DFT results

According to r²SCAN+D3(BJ), a sheet of RhBr3 in #12 (N = 3 layers) has a cleavage energy of 0.3 J/m².
At the v2-sregTM level, MoRu2Ni2 in #107 shows a computed band gap of 0.0 eV.